Compound, Method, Remark, Result
Al0.7Be0.3O1.35 in contact with 4H-SiC, r²SCAN, a learned potential made the glass, insulator density 2.728 g/cc; ε_∞ of the gate dielectric 2.605
Pca21 HfO2(100) on Cmcm CaSO4(010), r2SCAN+rVV10 with HSE06 band edges, -, valence band lineup (HfO2 measured from CaSO4) 0.41 eV; conduction band lineup (HfO2 measured from CaSO4) -1.77 eV